Computed values

harmonic transition-state theory on optB88-vdW//rev-vdW-DF2 gives the reaction Al(iPr-amd)Cl2* → Al(iPr-amd)Cl* + Cl* on Al/Co-terminated CoAl(110) (iPr-amd: N,N'-diisopropylacetamidinate) (remark: the same calculation in rev-vdW-DF2 missed its lab check on barriers) a log10 γ at 300 °C, γ = reaction probability per gas-surface collision of 0.0.